[HSE06 hybrid DFT] wurtzite gallium(III) nitride, Ga-site vacancy, charge -2, spin 1/2, about Cs symmetry, nucleus: Ga with 4 N at 1.92 to 1.95 Å, 1.93 Å from the atom with the most spin: ⁶⁹Ga quadrupole coupling constant = -14.5 MHz, asymmetry parameter of the electric-field-gradient (EFG) tensor = 0.54, net unpaired spin inside the atomic Voronoi polyhedron = -0.003 electrons, spin-up minus spin-down s occupation in the atom's PAW sphere = -0.005 electrons, integrated p spin density inside the atomic PAW sphere = -0.011 electrons, N_d↑ − N_d↓ in the atom's PAW sphere = 0.011 electrons